Task: estimate the harmonic transition-state theory on rev-vdW-DF2 result for the surface reaction CO<sub>2</sub>(a) → CO(a) + O(a) on the Si termination of hexagonal MoSi<sub>2</sub>(10-11) (remark: this method missed its lab check on barriers).
Answer: log10 of the forward rate coefficient in s⁻¹ at 200 °C 10.1, log10 of the forward rate coefficient in s⁻¹ at 300 °C 10.9, log10 of the forward rate coefficient in s⁻¹ at 400 °C 11.4, log10 of the reverse reaction rate per site in s⁻¹ at unit coverages and 300 °C 0.7 and log10 of the reaction probability per incident gas molecule at 300 °C -0.8